1. Cd6S5Se (space group P3m1), neutral Cd vacancy (site 6 of 6), 36-atom cell, from the pure elements: GGA-PBEsol formation energy E_f 3.32 eV
2. WMo₂CrN₄ (space group P3̄m1, trigonal), neutral molybdenum antisite on the chromium site (Mo_Cr), vs. pure elements, 32 atoms/cell: SevenNet-l3i5 (machine-learned potential) formation energy E_f 0.66 eV
3. GeSi₈C₃ (space group Cm, monoclinic), neutral vacant silicon site (Va_Si) (site 4 of 8), vs. pure elements, 36 atoms/cell: PET-OMat-S (machine-learned potential) formation energy E_f 0.11 eV
4. Zr3GeO8 (space group I-42m), neutral Zr vacancy (4-fold site), 24-atom cell, from the pure elements: PET-OMat-S (machine-learned potential) formation energy E_f 16.08 eV
5. WMoSe₂Te₂ (space group P3m1, trigonal), neutral vacant tungsten site (Va_W), vs. pure elements, 24 atoms/cell: LDA (remark: doubtful: it includes the strain energy of another functional's geometry) formation energy E_f 2.95 eV
6. In₃AlP₂Sb₂ (space group R3m, rhombohedral), neutral vacant indium site (Va_In) (next to 1 P and 3 Sb), vs. pure elements, 32 atoms/cell: PET-OMat-S+D3(BJ) (machine-learned potential) formation energy E_f 0.98 eV
7. ZrSn₃O₈ (space group Immm, orthorhombic), neutral vacant oxygen site (Va_O) (site 1 of 3), vs. pure elements, 24 atoms/cell: SevenNet-l3i5 (machine-learned potential) formation energy E_f 4.55 eV
8. Zr₂TaC (space group P6₃/mmc, hexagonal), neutral vacant zirconium site (Va_Zr), vs. pure elements, 32 atoms/cell: r²SCAN formation energy E_f 4.58 eV
9. In2SeS (space group P-6m2), neutral Se vacancy, 32-atom cell, from the pure elements: PBE+D3(BJ) formation energy E_f 2.14 eV
10. ZnAl₆ (space group R3̄m, rhombohedral), neutral vacant aluminum site (Va_Al) (site 2 of 3), 28-site supercell, μ_Al at the Al-rich limit: LDA (remark: doubtful: it includes the strain energy of another functional's geometry) formation energy E_f 1.00 eV
11. Sc₃AlN₄ (space group C2/m, monoclinic), neutral vacant scandium site (Va_Sc) (site 2 of 3), vs. pure elements, 48 atoms/cell: r²SCAN formation energy E_f 9.74 eV
12. SnGe2Si3N8 (space group Pm), neutral Sn interstitial, 42-atom cell, from the pure elements: PBE+D3 (remark: doubtful: it includes the strain energy of another functional's geometry) formation energy E_f 3.44 eV
13. trigonal Se (space group P3221), neutral O interstitial, 27-atom cell, from the pure elements: PBE+D3(BJ) (remark: doubtful: it relaxed to a cell whose proportions differ from the given one's by over 8%) formation energy E_f 0.22 eV
14. cubic BAs (space group F-43m), neutral As-on-B antisite, 54-atom cell, B-rich: PBE+D3 (remark: doubtful: it includes the strain energy of another functional's geometry) formation energy E_f 3.93 eV
15. Li₃Mg₂ (space group P1̄, triclinic), neutral lithium antisite on the magnesium site (Li_Mg), 35-site supercell, μ_Li at the Li-rich limit: PET-OMat-S (machine-learned potential) formation energy E_f -0.07 eV
16. NbMoB₄ (space group P6/mmm, hexagonal), neutral molybdenum antisite on the niobium site (Mo_Nb), vs. pure elements, 24 atoms/cell: GGA-PBEsol formation energy E_f 1.34 eV